BaSrCaLaTe₄ [P2/m, #10] was studied in PBEsol+D3(BJ) (remark: doubtful: it includes the strain energy of another functional's geometry), where its ΔH_mix relative to Ba₂CaLaTe₄ (P2/m) and Sr₂CaLaTe₄ (P2/m) equals 4.488 meV per atom. Fe_Os in osmium(IV) bromide (OsBr₄) [Cmmm, #65] (1-in-6 replacement) was studied in mBEEF, where its total magnetization of the cell equals 1.998 μB and its maximum local spin moment equals 3.667 μB. Within LDA, a (111) slab of tricopper silicide (Cu₃Si) [Pm3̄m, #221] (8.3 Å slab) is found to have a density of electronic states g(E) within roughly 0.2 eV on either side of the Fermi level of 0.345 states/eV per atom. BaTa₂Se₂S₄ [Cm, #8] was studied in HSE06, where its m_h* (harmonic average over directions) equals 0.531 m_e. Within optPBE-vdW, Hf_Zr in Sc₂ZrAl₆ [P6/mmm, #191] (1-in-6 replacement) is found to have an energy of substitution of 0.32 eV. Neutral Va_Cu (site 3 of 3) in Ca₂Cu₄GaSi₃ [P4̄m2, #115] (simulation box of 30 atoms) was studied in mBEEF, where its density of electronic states g(E) within roughly 0.4 eV on either side of the Fermi level equals 0.377 states/eV per atom. Within r2SCAN, Zr_Np in YNpSb₂ [P4/mmm, #123] (1-in-8 replacement) is found to have a density of electronic states g(E) within roughly 0.4 eV on either side of the Fermi level of 0.319 states/eV per atom, a spin polarization near the Fermi level of 48.96 %, a total magnetization of the cell of 28.12 μB and a maximum local spin moment of 3.813 μB. P_N in Nb₈CN₄ [P4/mmm, #123] (x_P = 12.5%) was studied in LDA, where its density of electronic states g(E) within roughly 0.4 eV on either side of the Fermi level equals 0.571 states/eV per atom. Within HSE06, a two-dimensional (2D) nanosheet of scandium(III) iodide (ScI₃) is found to have a calculated widest gap in the density of states around E_F of 3.352 eV and a calculated E_gap (HOMO-LUMO) of 3.352 eV. Zn_Pd (next to 6 Ga and 3 U) in UPdGa [P6̄2m, #189] (x_Zn = 11.1%) was studied in r2SCAN, where its density of electronic states g(E) within roughly 0.4 eV on either side of the Fermi level equals 0.985 states/eV per atom, its spin polarization near the Fermi level equals 54.62 %, its total magnetization of the cell equals 23.7 μB and its maximum local spin moment equals 2.357 μB. Within HISS, As_Se (site 1 of 5) in a sheet of Ga₈Te₃Se₅ (x_As = 10%) (remark: doubtful) is found to have an E_vac − E_VBM of 6.14 eV. Within DD-r²SCANH, neutral Alᵢ in MgAl₂Se₄ [I4̄, #82] (simulation box of 35 atoms) (remark: doubtful) is found to have a calculated widest gap in the density of states around E_F of 1.309 eV. Te_I in Ac₃O₄I [P4/mmm, #123] (1-in-4 replacement) was studied in PET-OMat-S (machine-learned potential), where its energy of substitution equals 1.14 eV. The (100) surface of EuGa2Al2 [I4/mmm] (8.4 Å film) was studied in PBEsol, where its calculated energy band gap equals 0.00 eV. Within BEEF-vdW, Ti8Al2CN5 [P-3m1] is found to have a density of electronic states g(E) within roughly 0.4 eV on either side of the Fermi level of 0.357 states/eV per atom. Y₅N(112̄0) surface [R3̄m, #166] (5.2 Å slab) was studied in HSE06, where its WF equals 2.98 eV.